{"compound": "Al6AsN5", "space_group": "R3, #146", "system": "-1% biaxial strain in the (0001) plane", "method": "DFT-PBEsol", "electron effective mass [electron masses]": 0.24}